Computed values

gas-phase protolysis Rh(hfac)(CO)2 + (CH3)2NNH2 → Rh(CH3N(CH3)NH)(CO)2 + Hhfac, Hhfac: hexafluoroacetylacetone (enol), hfac: hexafluoroacetylacetonate | ωB97X-D3(BJ) | R_Rh–O (reacting bond in reactant 1) 2.05 Å | Rh–O Mayer bond order in the first reactant (reacting bond) 0.74 | Rh partial charge in the first reactant (Hirshfeld scheme) 0.25 e | d(H–N) of the reacting bond in the second reactant 1.01 Å | Mayer bond order of the reacting H-N bond in the second reactant 0.99